DFT results

compound, symmetry, system, method, result
Hf2MoIn, P4/mmm, at 4 GPa, WC, density of states within about 0.2 eV of the Fermi energy 0.552 states/eV per atom; average Fermi velocity 4.373 10⁵ m/s
Nb-Pt compound NbPt, Amm2, "+1% strain along the [001] axis, no transverse cell relaxation", r²SCAN, lowest zone-center optical phonon frequency (negative if imaginary) 75.58 1/cm